First-principles data

compound & space group & case & method & result & lab value \\
\hline
NaScW2O8 & P2/c & no spin & DFT (r2SCAN) & shear modulus 55.4 GPa; Young's modulus 145 GPa & - \\
calcium gallium ruthenium oxide (Ca$_7$GaRu$_{16}$O$_{48}$) & P$\bar{3}$1m, no. 162 & (0001)-oriented surface & DFT (r2SCAN) & surface energy 0.79 J/m² & - \\
titanium copper silicide (TiCuSi) & Pnma, no. 62 & - & DFT (r2SCAN) & formation energy -0.57 eV per atom & - \\
yttrium molybdenum oxide (Y$_4$Mo$_4$O$_{11}$) & Pbam, no. 55 & - & r²SCAN+U & net magnetic moment 0.00 μB per atom & - \\
GeS3 & P21/m & - & G0W0@r²SCAN & calculated band gap by G0W0 1.47 eV & GeS3 (amorphous): optical gap 2.73 eV \\
Gd-Pt compound Gd$_3$Pt$_5$ & P$\bar{6}$2m, no. 189 & (10$\bar{1}$0)-oriented surface & r²SCAN+rVV10 & work function 3.78 eV & - \\
sodium copper silicide (NaCu$_9$Si$_3$) & C2/m, no. 12 & - & DFT (r2SCAN) & density 6.82 g/cm³; energy above competing phases 46 meV/atom; cohesive energy 3.90 eV/atom; states at Fermi level 0.24 per eV per atom & - \\
CFO$_3$Y & P$\bar{6}$2c, no. 190 & - & hybrid DFT (HSE06) & volume 10.5 Å³ per atom & - \\